Compound & System & Theory & Remark & Transition-state energy relative to the gas-phase reactant [eV] \\
\hline
elementary step NH3* ⟶ NH2* + H* on a Ru(10-15) surface precovered with trimethylenemethane, C(CH2)3, at 2.2 nm⁻² & 1.35 nm² cell, tmm: trimethylenemethane & RPBE//rev-vdW-DF2 & the layer has a lower arrangement that the search missed; counts from the reactant's rearranged layer; the top may be too high, as its layer is in a higher form than the reactant's; the search may have missed a lower arrangement of the layer; any barrier to entering the layer is left out & 0.14 \\
Al(CH3)3(ads) → Al(CH3)2(ads) + CH3(ads) on Cl-covered Mo(110), initial Cl coverage 5.3 atoms nm⁻² & lateral cell area: 1.12 nm² & RPBE//rev-vdW-DF2 & the layer rearranges into a higher form than its reference, and a lower one may exist & 0.55 \\